DFT results

Au on InAlP2(110)
functional: r2SCAN with HSE06 band edges
remark: this method failed a lab check: a barrier's change between two contacts on one III–V crystal; this method failed a lab check: a barrier's change between two nitrides or other such compounds on Si or Ge
Schottky barrier Φn: 1.38 eV
Schottky barrier Φp: 0.856 eV

AuCu3-type TmIn3(111)/hexagonal palladium silicide (0001) interface
functional: r2SCAN+rVV10
ideal work of separation: 2.51 J m-2
d_min (film–substrate): 2.68 angstrom
contact potential difference Φ(TmIn3) − Φ(Pd2Si): -0.533 eV